r²SCAN with a full core hole gives an O atom (neighbours Ga at 1.83 Å (which has 4 O), Zn at 1.90 Å (3 O), In at 2.10 Å (5 O); 2.88 Å from the defect) at an O vacancy (charge +2; the missing O was bonded to 2 Ga and 1 Zn; nearest metals Ga at 2.5 Å, Ga at 2.9 Å, Zn at 3.0 Å, Ga at 3.6 Å and In at 3.8 Å) in underdense amorphous InGaZnO4 of density 4.75 g/cm³ (smeared by 1 eV, energy axis anchored to the peak position measured for ZnO) (remark: such values missed their lab check; a learned potential made the glass) an O K-edge absorption onset at a cross section of 0.25 Mb of 532.33 eV, a center of mass of the O K-edge XAS spectrum between 528 and 548 eV of 538.52 eV, an energy of the 1st of 3 peaks in the oxygen K-edge X-ray absorption spectrum of 534.3 eV, an O K-edge photoabsorption peak location (no. 2 of 3) of 539.2 eV and an oxygen K-edge NEXAFS peak position (3rd peak out of 3) of 543.5 eV. r²SCAN with half a core hole gives an O atom (neighbours Zn at 1.96 Å (which has 5 O), In at 2.10 Å (6 O), In at 2.22 Å (6 O)) in amorphous In-Ga-Zn oxide (In:Ga:Zn = 3:1:2) (defect-free, quenched sample 6, 1 eV broadening, energy scale calibrated to ZnO's measured peak) (remark: such values missed their lab check; a learned potential made the glass) an O K-edge absorption onset at a cross section of 0.25 Mb of 530.78 eV, a center of mass of the O K-edge XAS spectrum between 528 and 548 eV of 538.51 eV, an energy of the 1st of 4 peaks in the oxygen K-edge X-ray absorption spectrum of 533.4 eV, an O K-edge photoabsorption peak location (no. 2 of 4) of 537.5 eV, an oxygen K-edge NEXAFS peak position (3rd peak out of 4) of 541.8 eV and a position of the 4th of 4 absorption peaks at the O K edge of 547.2 eV. r²SCAN with a full core hole predicts that an O atom (neighbours Ga at 1.90 Å (which has 4 O), Ga at 1.92 Å (4 O), In at 2.08 Å (4 O); 2.44 Å from the defect) at an O vacancy (charge 0; the missing O was bonded to 3 Ga; nearest metals Ga at 1.4 Å, Ga at 1.7 Å, Ga at 2.0 Å, Ga at 3.3 Å and Ga at 3.7 Å) in amorphous indium gallium zinc oxide with an atomic ratio of In:Ga:Zn = 1:4:1 (smeared by 1 eV, energy axis anchored to the peak position measured for ZnO) (remark: such values missed their lab check; a learned potential made the glass; includes a lasting rearrangement of the glass) has an O K-edge absorption onset at a cross section of 0.25 Mb of 532.49 eV, a center of mass of the O K-edge XAS spectrum between 528 and 548 eV of 538.41 eV, an energy of the 1st of 4 peaks in the oxygen K-edge X-ray absorption spectrum of 533.8 eV, an O K-edge photoabsorption peak location (no. 2 of 4) of 535.5 eV, an oxygen K-edge NEXAFS peak position (3rd peak out of 4) of 537.3 eV and a position of the 4th of 4 absorption peaks at the O K edge of 544.5 eV. r²SCAN with a full core hole gives an O atom (neighbours Ga at 1.82 Å (which has 4 O), Ga at 1.89 Å (4 O), Ga at 1.91 Å (4 O); 2.5 Å from the defect) at an O vacancy (charge +2; the missing O was bonded to 2 Ga and 2 Zn; nearest metals Zn at 2.1 Å, Ga at 2.2 Å, Ga at 2.5 Å, Zn at 2.6 Å and Zn at 3.1 Å) in amorphous oxide of Ga and Zn in the atomic ratio 1:2 (smeared by 1 eV, energy axis anchored to the peak position measured for ZnO) (remark: such values missed their lab check; a learned potential made the glass; includes a lasting rearrangement of the glass) an O K-edge absorption onset at a cross section of 0.25 Mb of 532.78 eV, a center of mass of the O K-edge XAS spectrum between 528 and 548 eV of 539.07 eV, an energy of the 1st of 2 peaks in the oxygen K-edge X-ray absorption spectrum of 534.2 eV and an O K-edge photoabsorption peak location (no. 2 of 2) of 544.7 eV. r²SCAN with half a core hole predicts that an O atom (neighbours Ga at 1.77 Å (which has 4 O), Ga at 1.85 Å (3 O), Zn at 2.20 Å (5 O); 3.14 Å from the defect) at an O vacancy (charge 0; the missing O was bonded to 2 Ga and 2 Zn; nearest metals Ga at 1.6 Å, Ga at 1.8 Å, Zn at 2.5 Å, Zn at 2.6 Å and Zn at 2.8 Å) in amorphous Ga-Zn oxide (Ga:Zn = 2:1) (1 eV broadening, energy scale calibrated to ZnO's measured peak) (remark: such values missed their lab check; a learned potential made the glass) has an O K-edge absorption onset at a cross section of 0.25 Mb of 531.84 eV, a center of mass of the O K-edge XAS spectrum between 528 and 548 eV of 539.25 eV, an energy of the 1st of 3 peaks in the oxygen K-edge X-ray absorption spectrum of 533.7 eV, an O K-edge photoabsorption peak location (no. 2 of 3) of 535.8 eV and an oxygen K-edge NEXAFS peak position (3rd peak out of 3) of 539.1 eV. LAK with a full core hole on r²SCAN geometries gives an O atom (neighbours Ga at 1.89 Å (which has 4 O), Zn at 2.07 Å (5 O), Zn at 2.09 Å (4 O), In at 2.20 Å (6 O)) in amorphous indium gallium zinc oxide with an atomic ratio of In:Ga:Zn = 2:1:3 (sample 5, generated by quenching, no defect introduced, smeared by 1 eV, energy axis anchored to the peak position measured for ZnO) (remark: such values missed their lab check; a learned potential made the glass) an O K-edge absorption onset at a cross section of 0.25 Mb of 532.31 eV, a center of mass of the O K-edge XAS spectrum between 528 and 548 eV of 538.58 eV, an energy of the 1st of 2 peaks in the oxygen K-edge X-ray absorption spectrum of 534.2 eV and an O K-edge photoabsorption peak location (no. 2 of 2) of 537.5 eV. r²SCAN with a full core hole gives an O atom (neighbours Ga at 1.96 Å (which has 4 O), Ga at 2.02 Å (5 O), In at 2.19 Å (6 O), In at 2.35 Å (6 O)) in amorphous indium gallium zinc oxide with an atomic ratio of In:Ga:Zn = 2:3:1 (sample 3, generated by quenching, no defect introduced, smeared by 1 eV, energy axis anchored to the peak position measured for ZnO) (remark: such values missed their lab check; a learned potential made the glass) an O K-edge absorption onset at a cross section of 0.25 Mb of 532.25 eV, a center of mass of the O K-edge XAS spectrum between 528 and 548 eV of 538.26 eV, an energy of the 1st of 2 peaks in the oxygen K-edge X-ray absorption spectrum of 533.9 eV and an O K-edge photoabsorption peak location (no. 2 of 2) of 539.2 eV. r²SCAN with a full core hole gives an O atom (neighbours Zn at 1.95 Å (which has 4 O), Zn at 2.00 Å (4 O), Zn at 2.04 Å (4 O), Zn at 2.07 Å (4 O)) in amorphous indium gallium zinc oxide with an atomic ratio of In:Ga:Zn = 1:1:2 (sample 6, generated by quenching, no defect introduced, smeared by 1 eV, energy axis anchored to the peak position measured for ZnO) (remark: such values missed their lab check; a learned potential made the glass) an O K-edge absorption onset at a cross section of 0.25 Mb of 531.91 eV, a center of mass of the O K-edge XAS spectrum between 528 and 548 eV of 538.20 eV, an energy of the 1st of 2 peaks in the oxygen K-edge X-ray absorption spectrum of 533.8 eV and an O K-edge photoabsorption peak location (no. 2 of 2) of 540.6 eV. LAK with a full core hole on r²SCAN geometries predicts that an O atom (of a hydroxyl; neighbours In at 2.19 Å (which has 5 O), In at 2.21 Å (6 O); H at 0.972 Å; 0.97 Å from the defect) at interstitial H (charge +1; as a hydroxyl; nearest metals In at 2.4 Å, In at 2.6 Å, Ga at 2.8 Å, In at 2.8 Å and In at 3.0 Å) in amorphous oxide of In and Ga in the atomic ratio 3:1 (smeared by 1 eV, energy axis anchored to the peak position measured for ZnO) (remark: such values missed their lab check; a learned potential made the glass; includes a lasting rearrangement of the glass) has an O K-edge absorption onset at a cross section of 0.25 Mb of 533.17 eV, a center of mass of the O K-edge XAS spectrum between 528 and 548 eV of 539.06 eV, an energy of the 1st of 2 peaks in the oxygen K-edge X-ray absorption spectrum of 535.4 eV and an O K-edge photoabsorption peak location (no. 2 of 2) of 538.3 eV. r²SCAN with a full core hole gives an O atom (neighbours Zn at 1.90 Å (which has 3 O), Zn at 1.95 Å (4 O), Zn at 1.98 Å (4 O), Zn at 2.09 Å (4 O); 2.61 Å from the defect) at an O vacancy (charge +2; the missing O was bonded to 2 In and 2 Zn; nearest metals Zn at 2.1 Å, In at 2.2 Å, In at 2.6 Å, Zn at 2.8 Å and Zn at 3.1 Å) in amorphous indium gallium zinc oxide with an atomic ratio of In:Ga:Zn = 5:1:6 (smeared by 1 eV, energy axis anchored to the peak position measured for ZnO) (remark: such values missed their lab check; a learned potential made the glass) an O K-edge absorption onset at a cross section of 0.25 Mb of 532.15 eV, a center of mass of the O K-edge XAS spectrum between 528 and 548 eV of 538.44 eV, an energy of the 1st of 2 peaks in the oxygen K-edge X-ray absorption spectrum of 535.1 eV and an O K-edge photoabsorption peak location (no. 2 of 2) of 539.0 eV. LAK with a full core hole on r²SCAN geometries gives an O atom (of a hydroxyl; neighbours In at 2.27 Å (which has 5 O), In at 2.39 Å (6 O), In at 2.43 Å (6 O); H at 0.976 Å; 0.98 Å from the defect) at interstitial H (charge +1; as a hydroxyl; nearest metals In at 2.4 Å, In at 2.5 Å, In at 2.6 Å, In at 2.8 Å and In at 3.3 Å) in amorphous oxide of In and Zn in the atomic ratio 5:1 (smeared by 1 eV, energy axis anchored to the peak position measured for ZnO) (remark: such values missed their lab check; a learned potential made the glass) an O K-edge absorption onset at a cross section of 0.25 Mb of 533.05 eV, a center of mass of the O K-edge XAS spectrum between 528 and 548 eV of 538.75 eV, an energy of the 1st of 2 peaks in the oxygen K-edge X-ray absorption spectrum of 535.7 eV and an O K-edge photoabsorption peak location (no. 2 of 2) of 539.0 eV. r²SCAN with a full core hole gives an O atom (neighbours Ga at 1.89 Å (which has 5 O), In at 2.06 Å (5 O), In at 2.13 Å (5 O)) in amorphous In-Ga oxide (In:Ga = 1:2) (defect-free, quenched sample 5, 1 eV broadening, energy scale calibrated to ZnO's measured peak) (remark: such values missed their lab check; a learned potential made the glass) an O K-edge absorption onset at a cross section of 0.25 Mb of 531.96 eV, a center of mass of the O K-edge XAS spectrum between 528 and 548 eV of 538.37 eV, an energy of the 1st of 3 peaks in the oxygen K-edge X-ray absorption spectrum of 534.6 eV, an O K-edge photoabsorption peak location (no. 2 of 3) of 536.0 eV and an oxygen K-edge NEXAFS peak position (3rd peak out of 3) of 538.9 eV. r²SCAN with half a core hole gives an O atom (neighbours Ga at 1.83 Å (which has 4 O), Ga at 1.86 Å (4 O), Zn at 2.03 Å (4 O)) in amorphous oxide of Ga and Zn in the atomic ratio 1:1 (sample 6, generated by quenching, no defect introduced, smeared by 1 eV, energy axis anchored to the peak position measured for ZnO) (remark: such values missed their lab check; a learned potential made the glass) an O K-edge absorption onset at a cross section of 0.25 Mb of 532.38 eV, a center of mass of the O K-edge XAS spectrum between 528 and 548 eV of 539.25 eV, an energy of the 1st of 3 peaks in the oxygen K-edge X-ray absorption spectrum of 536.0 eV, an O K-edge photoabsorption peak location (no. 2 of 3) of 539.1 eV and an oxygen K-edge NEXAFS peak position (3rd peak out of 3) of 547.0 eV. r²SCAN with half a core hole gives an O atom (neighbours Zn at 2.05 Å (which has 5 O), Zn at 2.08 Å (4 O), Zn at 2.09 Å (4 O), Zn at 2.11 Å (5 O), Zn at 2.36 Å (6 O)) in amorphous oxide of In and Zn in the atomic ratio 1:2 (sample 3, generated by quenching, no defect introduced, smeared by 1 eV, energy axis anchored to the peak position measured for ZnO) (remark: such values missed their lab check; a learned potential made the glass) an O K-edge absorption onset at a cross section of 0.25 Mb of 531.65 eV, a center of mass of the O K-edge XAS spectrum between 528 and 548 eV of 538.39 eV, an energy of the 1st of 3 peaks in the oxygen K-edge X-ray absorption spectrum of 534.0 eV, an O K-edge photoabsorption peak location (no. 2 of 3) of 539.8 eV and an oxygen K-edge NEXAFS peak position (3rd peak out of 3) of 546.1 eV. r²SCAN with half a core hole gives an O atom (neighbours Ga at 1.90 Å (which has 5 O), In at 2.01 Å (4 O), In at 2.03 Å (5 O); 2.67 Å from the defect) at an O vacancy (charge 0; the missing O was bonded to 4 In; nearest metals In at 1.9 Å, In at 2.3 Å, In at 2.6 Å, In at 2.6 Å and In at 2.8 Å) in amorphous indium gallium zinc oxide with an atomic ratio of In:Ga:Zn = 3:1:1 (smeared by 1 eV, energy axis anchored to the peak position measured for ZnO) (remark: such values missed their lab check; a learned potential made the glass; it may ionize in a larger cell) an O K-edge absorption onset at a cross section of 0.25 Mb of 531.06 eV, a center of mass of the O K-edge XAS spectrum between 528 and 548 eV of 538.98 eV, an energy of the 1st of 4 peaks in the oxygen K-edge X-ray absorption spectrum of 533.5 eV, an O K-edge photoabsorption peak location (no. 2 of 4) of 536.1 eV, an oxygen K-edge NEXAFS peak position (3rd peak out of 4) of 540.2 eV and a position of the 4th of 4 absorption peaks at the O K edge of 546.2 eV. r²SCAN with half a core hole gives an O atom (of a hydroxyl; neighbours Ga at 1.87 Å (which has 4 O), In at 2.18 Å (6 O); H at 1.028 Å; 1.03 Å from the defect) at interstitial H (charge +1; as a hydroxyl; nearest metals Ga at 2.3 Å, Zn at 2.5 Å, Ga at 2.7 Å, In at 2.7 Å and Ga at 3.0 Å) in amorphous indium gallium zinc oxide with an atomic ratio of In:Ga:Zn = 3:2:1 (smeared by 1 eV, energy axis anchored to the peak position measured for ZnO) (remark: such values missed their lab check; a learned potential made the glass) an O K-edge absorption onset at a cross section of 0.25 Mb of 533.50 eV, a center of mass of the O K-edge XAS spectrum between 528 and 548 eV of 540.29 eV, an energy of the 1st of 3 peaks in the oxygen K-edge X-ray absorption spectrum of 535.0 eV, an O K-edge photoabsorption peak location (no. 2 of 3) of 539.0 eV and an oxygen K-edge NEXAFS peak position (3rd peak out of 3) of 542.0 eV. r²SCAN with half a core hole predicts that the mean spectrum of 8 random O atoms in amorphous In2O3 (a-In2O3) (sample 6, generated by quenching, no defect introduced, smeared by 1 eV, energy axis anchored to the peak position measured for ZnO) (remark: such values missed their lab check; a learned potential made the glass) has an O K-edge absorption onset at a cross section of 0.25 Mb of 531.62 eV, a center of mass of the O K-edge XAS spectrum between 528 and 548 eV of 538.47 eV, an energy of the 1st of 2 peaks in the oxygen K-edge X-ray absorption spectrum of 533.6 eV and an O K-edge photoabsorption peak location (no. 2 of 2) of 539.9 eV. r²SCAN with a full core hole gives an O atom (neighbours Ga at 1.89 Å (which has 5 O), Ga at 2.00 Å (5 O), In at 2.18 Å (7 O), In at 2.29 Å (6 O)) in amorphous oxide of In and Ga in the atomic ratio 1:1 (sample 8, generated by quenching, no defect introduced, smeared by 1 eV, energy axis anchored to the peak position measured for ZnO) (remark: such values missed their lab check; a learned potential made the glass) an O K-edge absorption onset at a cross section of 0.25 Mb of 532.36 eV, a center of mass of the O K-edge XAS spectrum between 528 and 548 eV of 539.03 eV, an energy of the 1st of 3 peaks in the oxygen K-edge X-ray absorption spectrum of 534.3 eV, an O K-edge photoabsorption peak location (no. 2 of 3) of 539.2 eV and an oxygen K-edge NEXAFS peak position (3rd peak out of 3) of 543.6 eV. r²SCAN with half a core hole predicts that an O atom (neighbours Ga at 1.91 Å (which has 4 O), Zn at 2.02 Å (4 O), Zn at 2.15 Å (4 O), In at 2.18 Å (5 O); 2.38 Å from the defect) at an O vacancy (charge +2; the missing O was bonded to 1 In, 1 Ga and 2 Zn; nearest metals Ga at 2.1 Å, Zn at 2.4 Å, In at 2.6 Å, Zn at 2.8 Å and In at 3.1 Å) in amorphous indium gallium zinc oxide with an atomic ratio of In:Ga:Zn = 2:1:2 (smeared by 1 eV, energy axis anchored to the peak position measured for ZnO) (remark: such values missed their lab check; a learned potential made the glass; includes a lasting rearrangement of the glass) has an O K-edge absorption onset at a cross section of 0.25 Mb of 532.02 eV, a center of mass of the O K-edge XAS spectrum between 528 and 548 eV of 538.72 eV, an energy of the 1st of 4 peaks in the oxygen K-edge X-ray absorption spectrum of 534.5 eV, an O K-edge photoabsorption peak location (no. 2 of 4) of 536.7 eV, an oxygen K-edge NEXAFS peak position (3rd peak out of 4) of 540.5 eV and a position of the 4th of 4 absorption peaks at the O K edge of 546.4 eV. r²SCAN with half a core hole predicts that an O atom (neighbours Zn at 1.91 Å (which has 4 O), Zn at 1.93 Å (4 O), Zn at 1.98 Å (4 O), Zn at 1.99 Å (4 O)) in amorphous oxide of In and Zn in the atomic ratio 1:3 (sample 7, generated by quenching, no defect introduced, smeared by 1 eV, energy axis anchored to the peak position measured for ZnO) (remark: such values missed their lab check; a learned potential made the glass) has an O K-edge absorption onset at a cross section of 0.25 Mb of 532.53 eV, a center of mass of the O K-edge XAS spectrum between 528 and 548 eV of 539.06 eV, an energy of the 1st of 3 peaks in the oxygen K-edge X-ray absorption spectrum of 535.7 eV, an O K-edge photoabsorption peak location (no. 2 of 3) of 538.2 eV and an oxygen K-edge NEXAFS peak position (3rd peak out of 3) of 545.1 eV. r²SCAN with half a core hole predicts that an O atom (neighbours Zn at 1.91 Å (which has 4 O), In at 2.13 Å (6 O), In at 2.21 Å (5 O), In at 2.50 Å (6 O)) in amorphous indium gallium zinc oxide with an atomic ratio of In:Ga:Zn = 10:1:1 (sample 7, generated by quenching, no defect introduced, smeared by 1 eV, energy axis anchored to the peak position measured for ZnO) (remark: such values missed their lab check; a learned potential made the glass) has an O K-edge absorption onset at a cross section of 0.25 Mb of 531.01 eV, a center of mass of the O K-edge XAS spectrum between 528 and 548 eV of 538.42 eV, an energy of the 1st of 2 peaks in the oxygen K-edge X-ray absorption spectrum of 533.3 eV and an O K-edge photoabsorption peak location (no. 2 of 2) of 538.8 eV. r²SCAN with half a core hole predicts that an O atom (neighbours Zn at 1.89 Å (which has 4 O), Zn at 1.98 Å (4 O), In at 2.04 Å (5 O)) in amorphous In-Ga-Zn oxide (In:Ga:Zn = 1:3:2) (defect-free, quenched sample 8, 1 eV broadening, energy scale calibrated to ZnO's measured peak) (remark: such values missed their lab check; a learned potential made the glass) has an O K-edge absorption onset at a cross section of 0.25 Mb of 531.09 eV, a center of mass of the O K-edge XAS spectrum between 528 and 548 eV of 538.77 eV, an energy of the 1st of 3 peaks in the oxygen K-edge X-ray absorption spectrum of 534.3 eV, an O K-edge photoabsorption peak location (no. 2 of 3) of 537.4 eV and an oxygen K-edge NEXAFS peak position (3rd peak out of 3) of 540.7 eV. LAK with a full core hole on r²SCAN geometries predicts that an O atom (neighbours Zn at 1.89 Å (which has 4 O), Zn at 1.96 Å (5 O), In at 2.06 Å (5 O)) in amorphous oxide of In and Zn in the atomic ratio 1:1 (sample 5, generated by quenching, no defect introduced, smeared by 1 eV, energy axis anchored to the peak position measured for ZnO) (remark: such values missed their lab check; a learned potential made the glass) has an O K-edge absorption onset at a cross section of 0.25 Mb of 531.21 eV, a center of mass of the O K-edge XAS spectrum between 528 and 548 eV of 538.55 eV, an energy of the 1st of 4 peaks in the oxygen K-edge X-ray absorption spectrum of 533.7 eV, an O K-edge photoabsorption peak location (no. 2 of 4) of 536.4 eV, an oxygen K-edge NEXAFS peak position (3rd peak out of 4) of 542.6 eV and a position of the 4th of 4 absorption peaks at the O K edge of 546.9 eV. r²SCAN with a full core hole predicts that an O atom (neighbours Ga at 1.87 Å (which has 5 O), Zn at 2.02 Å (4 O), Ga at 2.10 Å (5 O), In at 2.25 Å (5 O)) in amorphous indium gallium zinc oxide with an atomic ratio of In:Ga:Zn = 1:1:4 (sample 6, generated by quenching, no defect introduced, smeared by 1 eV, energy axis anchored to the peak position measured for ZnO) (remark: such values missed their lab check; a learned potential made the glass) has an O K-edge absorption onset at a cross section of 0.25 Mb of 532.17 eV, a center of mass of the O K-edge XAS spectrum between 528 and 548 eV of 539.01 eV, an energy of the 1st of 2 peaks in the oxygen K-edge X-ray absorption spectrum of 534.2 eV and an O K-edge photoabsorption peak location (no. 2 of 2) of 539.5 eV. LAK with a full core hole on r²SCAN geometries predicts that an O atom (neighbours Ga at 1.80 Å (which has 4 O), Ga at 1.90 Å (5 O), Ga at 2.10 Å (5 O)) in amorphous oxide of In and Ga in the atomic ratio 1:5 (sample 4, generated by quenching, no defect introduced, smeared by 1 eV, energy axis anchored to the peak position measured for ZnO) (remark: such values missed their lab check; a learned potential made the glass) has an O K-edge absorption onset at a cross section of 0.25 Mb of 532.26 eV, a center of mass of the O K-edge XAS spectrum between 528 and 548 eV of 538.78 eV, an energy of the 1st of 2 peaks in the oxygen K-edge X-ray absorption spectrum of 534.1 eV and an O K-edge photoabsorption peak location (no. 2 of 2) of 539.0 eV. r²SCAN with half a core hole gives an O atom (neighbours In at 2.12 Å (which has 5 O), In at 2.13 Å (5 O), In at 2.18 Å (5 O)) in amorphous oxide of In and Zn in the atomic ratio 2:1 (sample 5, generated by quenching, no defect introduced, smeared by 1 eV, energy axis anchored to the peak position measured for ZnO) (remark: such values missed their lab check; a learned potential made the glass) an O K-edge absorption onset at a cross section of 0.25 Mb of 531.36 eV, a center of mass of the O K-edge XAS spectrum between 528 and 548 eV of 538.07 eV, an energy of the 1st of 2 peaks in the oxygen K-edge X-ray absorption spectrum of 533.2 eV and an O K-edge photoabsorption peak location (no. 2 of 2) of 536.2 eV. r²SCAN with a full core hole gives an O atom (neighbours Zn at 1.89 Å (which has 4 O), Ga at 1.90 Å (5 O), Zn at 1.94 Å (4 O); 3.5 Å from the defect) at an O vacancy (charge 0; the missing O was bonded to 1 Ga and 3 Zn; nearest metals Zn at 1.6 Å, Ga at 1.6 Å, Zn at 2.4 Å, Zn at 2.4 Å and Ga at 3.2 Å) in amorphous oxide of Ga and Zn in the atomic ratio 1:5 (smeared by 1 eV, energy axis anchored to the peak position measured for ZnO) (remark: such values missed their lab check; a learned potential made the glass) an O K-edge absorption onset at a cross section of 0.25 Mb of 531.75 eV, a center of mass of the O K-edge XAS spectrum between 528 and 548 eV of 538.86 eV, an energy of the 1st of 4 peaks in the oxygen K-edge X-ray absorption spectrum of 534.7 eV, an O K-edge photoabsorption peak location (no. 2 of 4) of 538.4 eV, an oxygen K-edge NEXAFS peak position (3rd peak out of 4) of 542.6 eV and a position of the 4th of 4 absorption peaks at the O K edge of 547.4 eV.